{"formula": "Cu2CoCl4", "sg": "I-42m", "xc": "DFT (LDA)", "highest spin magnetic moment among all atomic sites [μB]": 2.204}
{"formula": "PuIn2", "sg": "Fd-3m, cubic", "xc": "optB86b-vdW+SOC", "highest spin magnetic moment among all atomic sites [μB]": 5.049, "maximum on-site orbital magnetic moment (absolute value) [μB]": 2.487}
{"formula": "Rb3MnO4", "sg": "I-42m, tetragonal", "xc": "DD-RSH-CAM", "highest spin magnetic moment among all atomic sites [μB]": 2.647}
{"formula": "VGaF3", "sg": "Pm-3m", "xc": "r2SCAN0", "highest spin magnetic moment among all atomic sites [μB]": 2.436}
{"formula": "Rb3CrO8", "sg": "I-42m, tetragonal", "xc": "DFT (r2SCAN)", "highest spin magnetic moment among all atomic sites [μB]": 1.313}
{"formula": "Sr2Fe3O5", "sg": "Cmmm, orthorhombic", "case": "AFM stacking of FM (001) layers", "xc": "hybrid DFT (HSE06)", "highest spin magnetic moment among all atomic sites [μB]": 3.691}
{"formula": "Au4CoSn2S7", "sg": "C2, monoclinic", "xc": "WC", "remark": "not the ground state", "highest spin magnetic moment among all atomic sites [μB]": 2.222}
{"formula": "TiCuAgF8", "sg": "P3m1, trigonal", "xc": "HSEsol", "highest spin magnetic moment among all atomic sites [μB]": 0.871}